{"compound": "the gas-phase dissociation AlH(NH2)2 → AlH(NH2) + NH2", "method": "PBE0-D3(BJ)//ωB97X-D3(BJ)", "remark": "not checked against measurements", "bond dissociation energy at 0 K [eV]": 4.39}